Simulation summary

When GaAs covered by a-Si0.7Hf0.3O2 is calculated with r²SCAN (remark: a learned potential made the glass; this method failed its lab check), the ρ (insulator) is 3.711 g/cc and the optical dielectric constant of the insulator is 2.463. When amorphous Er0.6Al0.4O1.5 on 4H-SiC is calculated with r²SCAN (remark: a learned potential made the glass), the ρ (insulator) is 6.628 g/cc and the optical dielectric constant of the insulator is 3.307. We ran r²SCAN on amorphous Sn0.7La0.3O1.85 on GaN (remark: a learned potential made the glass) and found that its ρ (insulator) is 6.226 g/cc and its optical dielectric constant of the insulator is 3.986. When InGaAs2 covered by a-Ti0.6Si0.4O2 is calculated with r²SCAN (remark: a learned potential made the glass; this method failed its lab check), the ρ (insulator) is 2.701 g/cc and the optical dielectric constant of the insulator is 3.243. We ran r²SCAN on amorphous Zr0.6Zn0.4O1.6 on GaN (remark: a learned potential made the glass) and found that its ρ (insulator) is 5.439 g/cc and its optical dielectric constant of the insulator is 4.397. When amorphous Mg0.7P0.3O1.45 on 4H-SiC is calculated with r²SCAN (remark: a learned potential made the glass), the ρ (insulator) is 2.707 g/cc and the optical dielectric constant of the insulator is 2.442. We ran r²SCAN on amorphous Hf0.8Be0.2O1.8 on Si (remark: a learned potential made the glass; this method failed its lab check) and found that its ρ (insulator) is 8.361 g/cc and its optical dielectric constant of the insulator is 3.982. When amorphous Ta0.8Hf0.2O2.4 on monolayer WSe2 is calculated with r²SCAN (remark: a learned potential made the glass; this method failed its lab check), the ρ (insulator) is 7.209 g/cc and the optical dielectric constant of the insulator is 3.856.